First-principles data

| Crystal | Space group | System | Functional | Remark | Result |
|---|---|---|---|---|---|
| MnCoRu2O6 | R3 | superlattice, 1/1 stacking | GGA-PBE | not the ground state; doubtful | D(E) averaged from about 0.4 eV below to about 0.4 eV above E_F 0.712 states/eV per atom; electron spin polarization in an energy window around E_F 11.61 %; largest atomic spin magnetic moment 2.556 Bohr magnetons |
| C15 YIr2 | - | - | revPBE | - | D(E) averaged from about 0.4 eV below to about 0.4 eV above E_F 0.700 states/eV per atom |